[LDA] ZrSn3Se8 (space group P2/m), sheet, 2 layers: IP = 6.26 eV
[r2SCAN] MoPt5 (space group P-62m), (10-10) surface, 8.3 Å film: work function = 5.34 eV
[r2SCAN+SOC] Chevrel-phase LaMo₆Se₈, phosphorus at the selenium position (4-fold site), 1 of 16 replaced: density of states within about 0.4 eV of the Fermi energy = 0.349 states/eV per atom
[HISS] YFe2Ge2 (space group I4/mmm), (100) surface, 5.9 Å film (remark: doubtful): work function = 4.22 eV
[optB88-vdW] Mg₂Pd₅P₂ (space group P4/mmm), gold at the palladium position (14-fold site), 1 of 20 replaced: density of states within about 0.4 eV of the Fermi energy = 0.233 states/eV per atom
[LDA] NbMn2 (space group P63/mmc), (10-10) surface, 4.1 Å film: magnetic moment = 0.38 μB/atom
[HSE06+D3(BJ)] beta-gallium(II) sulfide, ruthenium at the gallium position, 1 of 16 replaced (remark: doubtful): total spin moment ms of the cell = 0.500 μB, highest spin moment of any atom = 0.406 μB
[LDA] KScO₂ (space group P6₃/mmc), (11-20) face, 6.4 Å thick: electron affinity = 1.20 eV